DFT results

Within LAK on r2SCAN geometries, a Zn atom (bonded to 4 O; 3.80 Å from the defect) at interstitial H (charge -1; as H on metal; nearest metals Zn at 1.8 Å, In at 1.9 Å, In at 2.8 Å, Ga at 2.8 Å and In at 3.1 Å) in low-density amorphous structure of InGaZnO4 at 5.24 grams per cubic centimetre (remark: such values missed their lab check; a learned potential made the glass; usually not the lowest form at this charge) is found to have a C_Q (e²qQ/h) of ⁶⁷Zn of 26.6 MHz.